[MACE-MPA-0 (machine-learned potential)] (110) cubic CaCl2 surface in Fm-3m, film thickness 9.4 Å: surface energy γ = 0.20 J m-2
[DFT (PBEsol)] tetragonal Mg2CdO3 in I4/mmm: lattice parameter along the a axis = 3.139 Å, unit-cell parameter c = 13.20 Å, mass density = 5.338 g/cm³, mean nearest-neighbour distance = 2.113 Å, shortest interatomic distance = 2.060 Å
[r²SCAN+D3(BJ)] monoclinic In3GaTe4 in Pm, two-dimensional crystal, 3 layers thick: electron effective mass m* = 0.17 m0
[SCAN] GaFe3O6 in R3: net magnetization = 1.36 μB per atom
[AM05] monoclinic Ti4Si3Ge in P2/m, neutral Ge_Si defect (site 3 of 3), 32 atoms per supercell, pure elements as reference (remark: doubtful: it includes the strain energy of another functional's geometry): formation energy E_f = 0.28 eV
[DFT (PBEsol)] (11-20) rhombohedral GeBiTe2 surface in R-3m, film thickness 8.3 Å (remark: doubtful): electronic DOS in a window of about ±0.2 eV centered on the Fermi energy = 0.470 states/eV per atom
[DFT (PBEsol)] hexagonal Cu3Zn in P-6m2: electronic DOS in a window of about ±0.4 eV centered on the Fermi energy = 0.293 states/eV per atom
[DFT (PBE)] triclinic Al5AsP2Sb2 in P1: mass density = 3.458 g/cm³, mean nearest-neighbour distance = 2.463 Å, lattice parameter along the a axis = 5.834 Å, lattice parameter b = 7.118 Å, unit-cell parameter c = 7.154 Å, mean As–neighbor distance (4 nearest neighbors) = 2.496 Å
[DFT (PBEsol)] orthorhombic In8Sb7As in Fmm2: heat of formation = -0.09 eV/atom
[WC] L12 ScPd3 in Pm-3m: electronic DOS in a window of about ±0.2 eV centered on the Fermi energy = 0.663 states/eV per atom, average band velocity magnitude at EF = 3.687 10⁵ m/s
[DFT (PBEsol)] InGaAlN3 in Cm: volume = 12.5 Å³/atom
[PET-MAD-S 1.6 (machine-learned potential)] orthorhombic Hf2ZrNbN4 in Cmmm, neutral V_Nb defect, 32 atoms per supercell, pure elements as reference: formation energy E_f = 0.46 eV
[r²SCAN+D3(BJ)] rhombohedral GeSi5N8 in R-3m, C_N defect (next to 4 Si), 1 of 16 replaced: computed width of the largest electronic gap close to EF = 1.466 eV, computed E_LUMO − E_HOMO = 0.000 eV
[DFT (r2SCAN)] ZnS, (10-10)-cut slab, ≈10 Å thick, S → Te substitution at the outermost S sites: computed electronic band gap = 1.29 eV
[MACE-MPA-0 (machine-learned potential)] rhombohedral CdZn3O4 in R3m: heat of formation = -1.43 eV/atom
[PBE+D3(BJ)] trigonal Sn2Mo2S7Se in P3m1: heat of formation = -0.48 eV/atom